Computed values

[HSE06] monoclinic hafnium oxide, Ca_Hf–N_O, charge -2, spin 1/2, on the O site with 4 Hf at a mean 2.20 Å, about C1 symmetry, nucleus: O with 3 Hf at 2.11 to 2.16 Å and 1 Ca at 2.28 Å, 2.76 Å from the atom with the most spin: principal ¹⁷O hyperfine value (smallest in size) = -5.32 MHz, principal ¹⁷O hyperfine value (middle in size) = -5.45 MHz, principal ¹⁷O hyperfine value (largest in size) = -16.7 MHz, core-polarization part of the isotropic ¹⁷O hyperfine coupling = 2.77 MHz